Calculated properties

At the rev-vdW-DF2 level, XeF2 adsorbed on bare Co(0001) (coverage 1.19 per nm², reacted: split into Xe (unbound) and 2 × F (on Co), 2 Xe-F bonds opened) shows a shortest bond from adsorbate F to surface Co of 2.02 Å.